{"formula": "Na2VCl5", "sg": "#12", "xc": "r²SCAN+U+rVV10", "E above hull [meV atom⁻¹]": 62, "D_calc [g/cm³]": 2.30}
{"formula": "ScZrZn2", "sg": "#63", "xc": "r2SCAN meta-GGA", "3d-projected electron count per Sc site in the occupied bands": 2.1, "DOS-weighted average of E − EF over occupied Sc 3d states [eV]": -1.54, "4d-projected electron count per Zr site in the occupied bands": 3.6, "DOS-weighted average of E − EF over occupied Zr 4d states [eV]": -1.59, "3d-projected electron count per Zn site in the occupied bands": 9.9, "DOS-weighted average of E − EF over occupied Zn 3d states [eV]": -7.19}